Crystal, Symmetry, System, Functional, Remark, Result
amorphous HfO₂ surface with OH at an areal density of 6.7 nm⁻², -, "N atom (bonded to 2 C, and to Hf of the surface) of intact adsorbed pyridine, areal coverage of 0.84 per square nanometer", HSE06 ΔSCF on r²SCAN+rVV10 geometries, "not checked against measurements; one small patch, and a learned potential made the glass", core-level N 1s binding-energy shift (relative to N bonded to 2 C in gaseous pyridine) -0.26 eV
β-Si₃N₄(0001) surface with 6.0 NH₂ and 6.0 NH groups per nm², -, "N atom (in C5H15N2Si; bonded to 2 C and Si; one of 2 alike) of the adsorbed product of the step N-H* + SiMe2(NMe2)2 → N-SiMe(NMe2)2* + CH4, areal coverage of 0.67 per square nanometer", HSE06 ΔSCF on r²SCAN+rVV10 geometries, not checked against measurements; the product may have lower forms, N 1s core-level shift with respect to N bound to 2 C and Si in gaseous bis(dimethylamino)dimethylsilane -1.18 eV
α-cristobalite SiO₂(101) with 4.9 Q³ silanols/nm², -, "N atom (in a molecule with no bond to the surface; bonded to 2 N; accepting 2 H bonds from O) of intact adsorbed benzotriazole, areal coverage of 0.61 per square nanometer", PBEsol ΔSCF on r²SCAN+rVV10 geometries, not checked against measurements, core-level N 1s binding-energy shift (relative to N bonded to 2 N in gaseous benzotriazole) 0.16 eV
ruthenium (0001) bearing a complete H adlayer in the fcc positions, -, "N atom (bonded to H, 2 C and Zr) of intact adsorbed Zr(NMe2)4, areal coverage of 0.99 per square nanometer", PBEsol ΔSCF on r²SCAN+rVV10 geometries, "not checked against measurements; partly dissociated, with a bond stretched by over 18%; a bond of the surface opens", "N 1s binding energy plus the adsorbate-free surface's work function, minus the 1s binding energy of N bonded to 2 C and Zr in gas-phase Zr(NMe2)4 1.26 eV"
Si₃N₄ film on the Si(111) substrate, -, N atom (bonded to 3 Si at 1.72 to 1.79 Å; 0.0 Å from the defect's centre; 5.1 Å into the amorphous Si3N4 from the interface) at an N dangling bond (backed by three Si) (charge -1; 5.1 Å into the amorphous Si3N4 from the interface) in a stack, HSE06 ΔSCF, atoms' shifts narrowly missed their lab check; one small model of the interface, N 1s BE shift vs. the same atom without the defect -2.72 eV
wurtzite AlN, P63mc, "Ti on Al's site next to interstitial H, charge 0, atom: N with 3 Al at 1.87 to 1.92 Å and 1 Ti at 1.94 Å, 1.9 Å from the defect", HSE06 ΔSCF on r²SCAN geometries, such values missed their lab check, ΔBE(N 1s) vs. defect-free bulk -0.07 eV
Mo(110) (clean surface), -, "N atom (bonded to 2 H and C, and to Mo of the surface) of intact adsorbed BuNH2, areal coverage of 0.89 per square nanometer", RPBE ΔSCF on r²SCAN+rVV10 geometries, not checked against measurements, "core-level N 1s binding-energy shift (relative to N bonded to 2 H and C in gaseous BuNH2, after adding the adsorbate-free surface's work function) -0.30 eV"
diamond cubic Si, Fd-3m, "C in an interstitial position next to substitutional N, charge +1, atom: N with 3 Si at 1.70 to 1.80 Å, part of the defect", r²SCAN ΔSCF, such values missed their lab check; one k-point can split like atoms by about 0.3 eV, "N 1s core-level binding energy shift relative to substitutional N on the Si site in charge state -1 0.79 eV; initial-state term of ΔE_B(N 1s) (reference: N on the Si site, defect charge -1) 0.49 eV; final-state screening term in ΔE_B(N 1s) relative to N_Si(q = -1) 0.30 eV"